Within r2SCAN+rVV10, RbVSe2 in Fddd is found to have a ratio of bulk modulus to shear modulus of 2.14, a longitudinal sound velocity v_L of 2.74 km s⁻¹, a shear sound velocity of 1.47 km s⁻¹, an average speed of sound of 1.64 km s⁻¹, a Debye temperature T_D of 157 K and a minimum lattice thermal conductivity κ_min of 0.33 W/(m·K).